Simulation summary

When AgGa3Y4 (space group C2/m) is calculated with r²SCAN (remark: the magnetic order is undecided), the largest atomic moment is 0.05 μB, the magnetisation is 0.03 T and the size of the spin polarisation at Fermi level is 43 %.
When BFe2Tc (space group I-4) is calculated with r²SCAN, the density is 8.55 g/cm³, the energy above competing phases is 101 meV/atom, the cohesive energy is 5.57 eV/atom and the states at Fermi level is 0.56 per eV per atom.
When orthorhombic CaTiO3 (space group Pnma) is calculated with r²SCAN, the electronic permittivity by r2SCAN is 5.64. As measured, it has an electronic permittivity of 6 (300 K).
We ran r²SCAN on N2O2Sc3Ti (space group R-3m) and found that its formation energy is -2.6 eV per atom.
We ran r²SCAN on O5Sc3 (space group P1) (remark: the magnetic order is undecided) and found that its largest atomic moment is 0.33 μB, its magnetisation is 0.02 T and its lead of parallel spins over the best other order is 0.0 meV per magnetic atom.
We ran HSE on Fe2IrO6Sc (space group P-3m1) and found that its theoretical band gap is 1.2 eV.
We ran r²SCAN+rVV10 on a (0001) slab of GaSnTe (space group R-3m) and found that its surface energy is 0.1 J/m².
We ran HSE06+D3 on ClF·HF (space group P21) and found that its strength of the strongest infrared line in HSE06 is 1786 km/mol per formula unit, its strength per volume of all the infrared lines in HSE06 is 39.18 km/mol per Å³ and its share of the strongest infrared line in the strength of all, in HSE06 is 64 %.
We ran optB86b-vdW on AsSeTe (space group Pm) and found that its density is 5.30 g/cm³ and its states at Fermi level is 0.093 per eV per atom.
We ran r²SCAN on Y6CrGe (space group P-4) and found that its volume is 29 Å³ per atom.
We ran r²SCAN on AlSi (space group P-3) and found that its formation energy is 0.1 eV per atom.
When Fe5Mn (space group F-43m) is calculated with revTPSS, the density is 8.12 g/cm³ and the states at Fermi level is 1.20 per eV per atom.
When Ba2BiSbO6 (space group R-3) is calculated with HSE, the theoretical least direct gap is 3.98 eV.
When Nb3SnTi4 (space group Im-3m) is calculated with r²SCAN, the volume is 18 Å³ per atom.
We ran r²SCAN on CuHf2O5 (space group P-6m2) and found that its volume is 14 Å³ per atom.
When FeGaO3 (space group P63/mmc) is calculated with r²SCAN+U, the gain of a spin spiral over the lowest collinear order is 17.9 meV per magnetic atom, the twist of the spin spiral is 756 ° per nm, the period of the spin spiral is 5 Å and the angle from collinear of the spiral's nearest spins that turn is 60 °.